Calculated properties

When a-Ge–As–Se–S (8 at.% Ge, 28 at.% As, 59 at.% Se and 5 at.% S) is calculated with r²SCAN with HSE06's shift (remark: a learned potential made the glass), the refractive index at 1550 nm is 2.666. We ran r²SCAN with HSE06's shift on a-Sb–Te (53 at.% Sb and 47 at.% Te) (remark: a learned potential made the glass) and found that its refractive index at 1550 nm is 5.468. When a-SiSe (atomic ratio Si:Se = 40:60) is calculated with r²SCAN with HSE06's shift (remark: a learned potential made the glass), the refractive index at 1550 nm is 2.242. We ran r²SCAN with HSE06's shift on a-Ge–As–Te (20 at.% Ge, 8 at.% As and 72 at.% Te) (remark: a learned potential made the glass) and found that its refractive index at 1550 nm is 4.379. When amorphous Ge34S37Te29 is calculated with r²SCAN with HSE06's shift (remark: a learned potential made the glass), the refractive index at 1550 nm is 2.864. We ran r²SCAN with HSE06's shift on a-Ge–Se–S (16 at.% Ge, 70 at.% Se and 14 at.% S) (remark: a learned potential made the glass) and found that its refractive index at 1550 nm is 2.405. We ran r²SCAN with HSE06's shift on a-Sb–Te (41 at.% Sb and 59 at.% Te) (remark: a learned potential made the glass) and found that its refractive index at 1550 nm is 5.085. We ran r²SCAN with HSE06's shift on a-Ge–Sb–Se (10 at.% Ge, 33 at.% Sb and 57 at.% Se) (remark: a learned potential made the glass) and found that its refractive index at 1550 nm is 3.231. When a-Ge–Si–Se (48 at.% Ge, 12 at.% Si and 40 at.% Se) is calculated with r²SCAN with HSE06's shift (remark: a learned potential made the glass), the refractive index at 1550 nm is 3.901. We ran r²SCAN with HSE06's shift on a-In–Te (17 at.% In and 83 at.% Te) (remark: a learned potential made the glass) and found that its refractive index at 1550 nm is 4.504. When a-Ge–Si–Te (32 at.% Ge, 29 at.% Si and 39 at.% Te) is calculated with r²SCAN with HSE06's shift (remark: a learned potential made the glass), the refractive index at 1550 nm is 4.158. We ran r²SCAN with HSE06's shift on a-Ga–Ge–S (14 at.% Ga, 11 at.% Ge and 75 at.% S) (remark: a learned potential made the glass) and found that its refractive index at 1550 nm is 2.149.